Computed values

r²SCAN+rVV10 gives a Si atom (in C3H9Si; bonded to 3 C, and to O of the surface) of reacted SiMe3Cl (split into C3H9Si (on O) and Cl (on Zr)) on monoclinic ZrO2(001) after fluorination, with 7.5 F atoms/nm² in bridge sites (θ = 0.93 nm⁻²) (remark: other products may be lower) a smallest bonded Si–C distance of 1.86 Å, a maximum bond distance r_max(Si–C) of 1.87 Å, a r(Si_ads–O_surf) of 1.72 Å and a height above the topmost non-hydrogen atom of the adsorbate-free surface of 1.6 Å.